hafnium orthosilicate [P-421m]
functional: GLLB-SC
average electron effective mass: 2.42 m0

ordered AlP0.75As0.25 [I-42m]
functional: r2SCAN
average electron effective mass: 0.31 m0

TaVO5 [P2/m], +3% biaxial strain in the (001) plane
functional: PBEsol
remark: doubtful
average electron effective mass: 1.33 m0

Si2CO6 [C2], (001) in-plane biaxial strain of -1%
functional: LDA
average electron effective mass: 0.55 m0

Li2PbGeS4 [I-4], (001) in-plane biaxial strain of -2%
functional: PBE+D3(BJ)
average electron effective mass: 0.86 m0

Zn2SnSiO6 [R3], (0001) in-plane biaxial strain of +2%
functional: PBE
average electron effective mass: 0.22 m0

27R-carborundum, (0001) in-plane biaxial strain of -2.4%
functional: PBEsol
average electron effective mass: 0.39 m0
expt.: unstrained SiC (6H, P63mc): electron mass 0.69 m_e

Sn3SO6 [P21/m]
functional: rev-vdW-DF2
average electron effective mass: 0.90 m0

Sr2BiTaO6 [Pmm2], at 8 GPa
functional: r2SCAN
remark: doubtful
average electron effective mass: 1.37 m0

GaScO3 [P3m1]
functional: WC
average electron effective mass: 0.37 m0

Zn4SnSiO8 [F-43m]
functional: PBEsol
average electron effective mass: 0.23 m0

Sc3YB2N6 [Cm], (100) in-plane biaxial strain of -2%
functional: r2SCAN+rVV10
average electron effective mass: 1.12 m0

CsKMnF6 [F-43m]
functional: PBE+U
average electron effective mass: 4.34 m0

YScIn2N4 [Cm], +4.5% shear strain between [001] and [010]
functional: vdW-DF-cx
average electron effective mass: 0.15 m0

InScAl2N4 [P3m1]
functional: PBE
average electron effective mass: 0.27 m0

Ba2ZrPbO6 [P4/mmm]
functional: PBE
average electron effective mass: 0.19 m0

ZnPtF6 [R-3]
functional: PBEsol
average electron effective mass: 2.71 m0

K2PO3F [Pnma], -1.2% uniaxial strain along [100]
functional: PBEsol
average electron effective mass: 0.52 m0

ordered Mg0.75Cd0.25F2 [Cmmm], uniaxially strained by +4.5% along [100], zero transverse strain
functional: vdW-DF
average electron effective mass: 0.58 m0

BN [P-6m2], +4.5% biaxial strain in the (0001) plane
functional: rev-vdW-DF2
remark: doubtful
average electron effective mass: 1.01 m0

hafnium dioxide [P42/nmc]
functional: PBEsol+U
average electron effective mass: 0.85 m0

Sc3GaO6 [R3]
functional: PBEsol
average electron effective mass: 1.74 m0

Mg3Cd3SeTe5 [P3m1], (10-10) in-plane biaxial strain of +3.6%
functional: r2SCAN
average electron effective mass: 0.16 m0

RbNiP3O9 [R3]
functional: optB86b-vdW+U
remark: doubtful
average electron effective mass: 6.96 m0